## rutile titanium dioxide [No. 136], Ti vacancy, charge -3, spin 1/2, about C1 symmetry, nucleus: Ti with 6 O at 1.87 to 2.03 Å, 1.99 Å from the atom with the most spin
HSE06 results
remark: this charge is never the stable one
⁴⁷Ti principal hyperfine coupling constant (smallest in magnitude): 3.33 MHz
⁴⁷Ti hyperfine matrix eigenvalue with the second-largest absolute value: 3.75 MHz
largest-magnitude principal value of the ⁴⁷Ti hyperfine tensor: 4.08 MHz
core spin-polarisation contribution to the ⁴⁷Ti Fermi contact term: -1.68 MHz

## gallium nitride, Ti at an interstitial site, charge +3, spin 1/2, about Cs symmetry, nucleus: Ti with 6 N at 1.83 to 2.68 Å and 5 Ga at 2.46 to 2.58 Å, part of the defect and with the most spin
HSE06 results
remark: transition-metal guests' couplings missed their lab check; much of the isotropic part may be the PAW potential's error; the orbital term is left out, and may be large
⁴⁷Ti principal hyperfine coupling constant (smallest in magnitude): 23.4 MHz
⁴⁷Ti hyperfine matrix eigenvalue with the second-largest absolute value: 27.2 MHz
largest-magnitude principal value of the ⁴⁷Ti hyperfine tensor: 69.5 MHz
core spin-polarisation contribution to the ⁴⁷Ti Fermi contact term: 52.2 MHz

## m-zirconia, substitutional Ti impurity at the Zr site, charge +1, spin 1/2, about C1 symmetry, nucleus: Ti with 7 O at 1.86 to 2.29 Å, part of the defect, 2.07 Å from the atom with the most spin
HSE06 results
remark: transition-metal guests' couplings missed their lab check; a lower, rearranged state exists; much of the isotropic part may be the PAW potential's error; the orbital term is left out, and may be large
⁴⁷Ti principal hyperfine coupling constant (smallest in magnitude): 2.74 MHz
⁴⁷Ti hyperfine matrix eigenvalue with the second-largest absolute value: 3.41 MHz
largest-magnitude principal value of the ⁴⁷Ti hyperfine tensor: 3.61 MHz
core spin-polarisation contribution to the ⁴⁷Ti Fermi contact term: -1.76 MHz

## tetragonal strontium titanate [No. 140], substitutional Cu impurity at the Ti site, charge -1, spin 1, about C1 symmetry, nucleus: Ti with 6 O at 1.91 to 2.01 Å, 3.9 Å from the atom with the most spin, mean of 3 alike
HSE06 results
remark: hardly checked against measurements for such a metal; some of the distortion may be the host's own
⁴⁷Ti principal hyperfine coupling constant (smallest in magnitude): -3.41 MHz
⁴⁷Ti hyperfine matrix eigenvalue with the second-largest absolute value: -3.45 MHz
largest-magnitude principal value of the ⁴⁷Ti hyperfine tensor: -6.14 MHz
core spin-polarisation contribution to the ⁴⁷Ti Fermi contact term: 0.30 MHz

## silicon, Ti at an interstitial site, charge +1, spin 3/2, about Td symmetry, nucleus: Ti with 10 Si at 2.47 to 2.77 Å, part of the defect and with the most spin
HSE06 results
remark: transition-metal guests' couplings missed their lab check; much of the isotropic part may be the PAW potential's error; the orbital term is left out, and may be large
⁴⁷Ti principal hyperfine coupling constant (smallest in magnitude): 14.1 MHz
⁴⁷Ti hyperfine matrix eigenvalue with the second-largest absolute value: 14.1 MHz
largest-magnitude principal value of the ⁴⁷Ti hyperfine tensor: 14.1 MHz
core spin-polarisation contribution to the ⁴⁷Ti Fermi contact term: 26.2 MHz